Computed values

Compound & Space group & System & Theory & Remark & Result \\
\hline
Pd3S & Cmcm, No. 63 & (100) surface, 14.6 Å film & PET-OMAD-S (machine-learned potential) & - & surface energy per unit area 1.46 J m⁻² \\
Hf4Pt3Au & Pm & Pd substituting for Au, 1 in 4 & HSE06 hybrid DFT & - & DOS near E_F (about ±0.4 eV) 0.482 states/eV per atom \\
SSeTa & R3m, No. 160 & nanosheet, 4 layers & r2SCAN+D3(BJ) & - & DOS near E_F (about ±0.2 eV) 0.759 states/eV per atom \\
S3Ti & P21/m, No. 11 & Ti-site Y (Y_Ti), 1 in 8 & vdW-DF2 & doubtful: it includes the strain energy of another functional's geometry & substitutional energy -0.85 eV \\
CsCl-type CoSi & - & - & HSE06 hybrid DFT & - & DOS near E_F (about ±0.4 eV) 0.103 states/eV per atom; degree of spin polarisation around E_F 45.61 %; highest spin moment of any atom 1.078 μB \\
O3RuSr & R-3c, No. 167 & neutral missing O atom (v_O), 30-atom cell & DFT (PBEsol) & doubtful & DOS near E_F (about ±0.4 eV) 0.652 states/eV per atom; degree of spin polarisation around E_F -1.84 %; total spin magnetic moment of the cell 2.843 μB; highest spin moment of any atom 0.755 μB \\
GaSi3Sn4Bi4 & Cm & - & DFT-LDA & - & ΔH_f 0.31 eV per atom \\
Rh4NiZn & - & (100) film, about 13 Å thick (on the ordered crystal's own axes), with Fe for the outermost Ni & HSE12s & - & magnetic moment per atom 1.04 μB/atom \\